DFT results

compound	symmetry	system	theory	remark	result
Sr2IrRhN2	Pmmm	-	HSE	without LO-TO splitting	highest optical phonon frequency at Γ 856 1/cm
YRbK2I6	R3, #146	-	GW (G0W0 from r2SCAN)	-	computed smallest direct gap 6.232 eV
Cu2SrO2	I41/amd, #141	uniaxially strained by -0.8% along [110]	r2SCAN+D4	-	mean atomic volume 14 Å³/atom
Ga2La4N	I4/mmm, #139	-	HSE	-	computed energy gap 0.0 eV
RuPt2	Cmcm	-	HSE	doubtful: it includes the strain energy of another functional's geometry	enthalpy of formation 0.1 eV atom⁻¹
CoMoZrHf	P4mm, #99	-	r²SCAN	-	lowest zone-centre optic mode frequency (negative when imaginary) 94.44 1/cm
La2Sr	I4/mmm, #139	-	GGA-PBEsol	without LO-TO splitting	highest optical phonon frequency at Γ 105 1/cm
SnZrSiGeO7	P1	-	HSE06+BSE	-	binding energy of the lowest Q = 0 exciton 0.593 eV; first bright exciton energy EX 3.600 eV; RI at 589 nm (incl. excitons) 2.144
NbS	P-6m2, #187	(10-10) biaxial strain, ε = +1%	WC+SOC	-	N(E) within ~0.2 eV of EF 0.649 states/eV per atom; mean carrier speed at the Fermi energy 5.509 10⁵ m/s
LaAgTe2	R-3m, #166	-	PET-OMat-S+D3(BJ) (machine-learned potential)	-	enthalpy of formation -0.9 eV atom⁻¹
TaTlNa2Se4	I-42m, #121	-	DFT-LDA	-	enthalpy of formation -0.8 eV atom⁻¹
ZnHgS2	P3m1, #156	-	HSE	-	mean atomic volume 23 Å³/atom
Mg2SnGeS6	R3	-	MS2	-	me* 0.21 m0
Al3GaInAs5	R3m, #160	-	r²SCAN	-	lowest zone-centre optic mode frequency (negative when imaginary) 41.79 1/cm; average κL at 300 K 24.72 W/m·K; in-plane (⊥ c) lattice thermal conductivity at 300 K 30.64 W/m·K; directionally averaged lattice thermal conductivity at 300 K without isotope scattering 24.86 W/m·K
BaSr2Zn3O6	C2	-	r²SCAN	-	Ba–neighbour distance averaged over the 4 closest atoms 2.660 angstrom; Sr–neighbour distance averaged over the 4 closest atoms 2.497 angstrom
Mg3O2Se	Immm, #71	-	GGA-PBEsol	without LO-TO splitting	highest optical phonon frequency at Γ 428 1/cm